crystal  space group  system  functional  result
PtSnO$_{4}$(CO$_{2}$)  I4/m  -  r2SCAN+rVV10  volume 14.4 Å³/atom
VCoB$_{8}$  P2$_{1}$/c  -  r2SCAN  volume 7.5 Å³/atom
TiVZn$_{4}$  F$\bar{4}$3m  double counting: fixed, bands: r2scan, kelvin: 600  r2SCAN+DMFT at 600 K with a fixed double counting, paramagnetic  paramagnet's gap by DMFT 0.0 eV; paramagnet's largest lasting local moment along one axis by DMFT 1.73 μB; largest instantaneous local moment along one axis by DMFT 2.54 μB
Fe$_{3}$CoB$_{3}$  I4$_{1}$/amd  -  r2SCAN  density 7.13 g/cm³; energy above competing phases 30 meV/atom; cohesive energy 5.56 eV/atom; states at Fermi level 0.36 per eV per atom
Sr$_{2}$TiVN$_{4}$  P4mm  (110) surface  r2SCAN  ionization energy 3.39 eV
VMn$_{3}$Al$_{2}$C$_{2}$  P6$_{3}$/mmc  double counting: fixed, bands: pbesol, kelvin: 600  PBEsol+DMFT at 600 K with a fixed double counting, paramagnetic  paramagnet's gap by DMFT 0.0 eV; mass enhancement by DMFT 1.89; electronic heat capacity coefficient γ by DMFT, per formula unit 36.9 mJ/(mol K²); paramagnet's largest lasting local moment along one axis by DMFT 0.77 μB; largest instantaneous local moment along one axis by DMFT 2.07 μB
CaPd$_{3}$Ti$_{4}$O$_{12}$  Im$\bar{3}$  -  r2SCAN  net moment 0.00 μB/atom
Zn$_{2}$InAlS$_{5}$  P31m  -  optB86b-vdW  density 3.91 g/cm³
Fe5Co2Al7  P2/m  (104) surface  r2SCAN  work function 4.72 eV
Cu8Si  Fm-3m  -  r2SCAN  bulk modulus 162 GPa
La$_{4}$Mo$_{6}$O$_{19}$  I23  -  r2SCAN  energy of formation -2.74 eV/atom
BaSO$_{4}$  P6$_{2}$22  -  HSE06  calculated least direct gap 6.96 eV; calculated band gap with spin-orbit coupling 6.96 eV
Cd$_{3}$Cr$_{9}$TeS$_{15}$  Pm  -  r2SCAN  energy of formation -0.95 eV/atom
FePdAs  P4/nmm  -  PBEsol  largest atomic moment 1.05 μB; magnetisation 0.27 T; size of the spin polarisation at Fermi level 83 %; lead of parallel spins over the best other order 6 meV per magnetic atom
Mn$_{3}$Co$_{2}$Ge$_{5}$  P2$_{1}$/m  -  r2SCAN  density 6.70 g/cm³; energy above competing phases 75 meV/atom; cohesive energy 3.95 eV/atom; states at Fermi level 0.24 per eV per atom
Sb2B9N9HBr3  C2  -  HSE06  calculated band gap 1.44 eV